amorphous In-Zn oxide (In:Zn = 5:1), In atom (bonded to 4 O at 2.03 to 2.16 Å), defect-free, quenched sample 4
functional: LAK on r2SCAN geometries
remark: such values missed their lab check, which had only other elements; a learned potential made the glass
¹¹⁵In nuclear quadrupole coupling constant (C_Q): 261 MHz

a-In–Ga–Zn–O with cation ratio In:Ga:Zn = 4:1:1, In atom (bonded to 5 O; to 6 O without the defect; 2.67 Å from the defect) at an O vacancy with one H 3.6 Å away (charge -1; as H on metal; the missing O was bonded to 2 In, 1 Ga and 1 Zn; the metals nearest to the vacant site are Zn at 1.8 Å, In at 1.8 Å, Zn at 2.5 Å, In at 2.7 Å and In at 3.5 Å)
functional: HSE06 on r2SCAN geometries
remark: such values missed their lab check, which had only other elements; a learned potential made the glass; it may ionize in a larger cell; metals trap two of the electrons, and in HSE06 such forms are almost never as stable as charge +1
¹¹⁵In nuclear quadrupole coupling constant (C_Q): 216 MHz

a-In–Ga–Zn–O with cation ratio In:Ga:Zn = 3:2:1, In atom (bonded to 5 O; 3.91 Å from the defect) at an O vacancy holding one H (charge -1; as H on metal; the missing O was bonded to 1 In and 2 Ga; nearest metals Ga at 1.8 Å, In at 2.4 Å, Ga at 2.8 Å, In at 3.4 Å and Ga at 3.5 Å)
functional: LAK on r2SCAN geometries
remark: such values missed their lab check, which had only other elements; a learned potential made the glass; it may ionize in a larger cell; metals trap two of the electrons, and in HSE06 such forms are almost never as stable as charge +1
¹¹⁵In nuclear quadrupole coupling constant (C_Q): 240 MHz

In-Zn-O in the amorphous phase (In:Zn at. ratio 2:1), In atom (bonded to 4 O; 2.57 Å from the defect) at interstitial H (charge +1; as a hydroxyl; nearest metals In at 2.6 Å, In at 2.6 Å, In at 2.6 Å, In at 2.7 Å and Zn at 2.8 Å)
functional: r²SCAN
remark: such values missed their lab check, which had only other elements; a learned potential made the glass; includes a lasting rearrangement of the glass; the sign means little, as η is near 1
¹¹⁵In nuclear quadrupole coupling constant (C_Q): -396 MHz
EFG asymmetry parameter η: 1

In-Zn-O in the amorphous phase (In:Zn at. ratio 1:2), In atom (bonded to 6 O at 2.12 to 2.59 Å), pristine structure from quench run 4
functional: r2SCAN with semicore states
remark: such values missed their lab check, which had only other elements; a learned potential made the glass; the sign means little, as η is near 1
¹¹⁵In nuclear quadrupole coupling constant (C_Q): -197 MHz

amorphous InGaZnO₄ with a low mass density of 5.24 g cm⁻³, In atom (bonded to 5 O; 3.83 Å from the defect) at an O vacancy with one H 2.1 Å away (charge -1; as H on metal; the missing O was bonded to 2 Ga and 1 Zn; the metals nearest to the vacant site are Ga at 1.4 Å, Ga at 1.4 Å, Zn at 1.9 Å, Ga at 3.8 Å and In at 3.8 Å)
functional: HSE06 on r2SCAN geometries
remark: such values missed their lab check, which had only other elements; a learned potential made the glass; metals trap two of the electrons, and in HSE06 such forms are almost never as stable as charge +1
¹¹⁵In nuclear quadrupole coupling constant (C_Q): 272 MHz

In-Ga-O in the amorphous phase (In:Ga at. ratio 2:1), In atom (with a share of the trapped electrons; neighbours O at 2.15, 2.26 and 2.31 Å; nearest metal Ga at 2.86 Å; 1.5 Å from the defect) at an O vacancy (charge 0; the missing O was bonded to 1 In and 2 Ga; nearest metals In at 1.5 Å, Ga at 1.9 Å, In at 3.2 Å, Ga at 3.2 Å and Ga at 3.4 Å)
functional: LAK on r2SCAN geometries
remark: such values missed their lab check, which had only other elements; a learned potential made the glass; includes a lasting rearrangement of the glass; the sign means little, as η is near 1
¹¹⁵In nuclear quadrupole coupling constant (C_Q): 371 MHz
EFG asymmetry parameter η: 0.90

In-Ga-O in the amorphous phase (In:Ga at. ratio 3:1), In atom (bonded to 6 O; 2.68 Å from the defect) at interstitial H (charge -1; as a hydroxyl; nearest metals In at 2.6 Å, In at 2.6 Å, In at 2.7 Å, In at 2.7 Å and In at 3.1 Å)
functional: LAK on r2SCAN geometries
remark: such values missed their lab check, which had only other elements; a learned potential made the glass; metals trap two of the electrons, and in HSE06 such forms are almost never as stable as charge +1; includes a lasting rearrangement of the glass
¹¹⁵In nuclear quadrupole coupling constant (C_Q): 212 MHz